{"formula": "triclinic CaLaV2O6", "sg": "P-1", "xc": "r2SCAN+U", "density [g/cm3]": 5.45}
{"formula": "tetragonal Th3Mn2Co2Si4", "sg": "I4mm", "xc": "r²SCAN", "magnetization M [Bohr magnetons per atom]": 0.25}
{"formula": "tetragonal ScRu4Si3", "sg": "P4/mmm", "xc": "r²SCAN", "cell volume per atom [Å³/atom]": 13.1}
{"formula": "monoclinic thallium tetrafluoroaluminate (TlAlF4)", "sg": "C2/c", "xc": "LDA", "E_f [eV atom⁻¹]": -3.19}